First-principles data

HISS gives interstitial Si near the interface of HfO2/SiO2 on Si(001) (0.4 Å into the amorphous SiO2 from interface 2, the first interface of SiO2 with HfO2, bonded to 3 O + 1 Si at charge +2, bonded to 3 O + 1 Si at charge 0) (remark: one site in one model; shallow levels aren't counted; includes a wider rearrangement of the stack) a defect charge stable across the Si bandgap of 2 e.